Simulation summary

1. Cd₃Al₂Si₃O₁₂ garnet, at 300 K: r2SCAN meta-GGA ω at 50% κ_ph accumulation 56 cm⁻¹, ω at 90% κ_ph accumulation 248 cm⁻¹
2. Na₃LiP₂O₇ (space group No. 20), at 300 K: r2SCAN meta-GGA ω at 50% κ_ph accumulation 72 cm⁻¹
3. KV(SO₄)₂ (space group No. 12), at 300 K: r2SCAN+U ω at 50% κ_ph accumulation 95 cm⁻¹
4. GaP₃O₉ (space group No. 14), at 600 K: r2SCAN meta-GGA ω at 90% κ_ph accumulation 272 cm⁻¹
5. Tb₂Co(SO₄)₂(TeO₃)₂ (space group No. 2), at 300 K: r2SCAN+U ω at 90% κ_ph accumulation 162 cm⁻¹
6. YBO₂Se (space group No. 36), at 300 K: r2SCAN meta-GGA ω at 50% κ_ph accumulation 82 cm⁻¹
7. CrP₃O₉ (space group No. 14), at 600 K: r2SCAN+U ω at 50% κ_ph accumulation 61 cm⁻¹, ω at 90% κ_ph accumulation 323 cm⁻¹